DFT results

4H-CSi, nitrogen at the carbon position next to interstitial fluorine, 4H polytype, charge +1, spin 1/2, on the quasi-cubic site of C, about Cs symmetry, nucleus: Si with 1 N at 1.79 Å and 3 C at 1.86 to 1.88 Å, 1.79 Å from the atom with the most spin, mean of 2 alike by r2SCAN on HSE06 geometries (remark: this charge is never the stable one) -> Voronoi spin population of the atom -0.002 electrons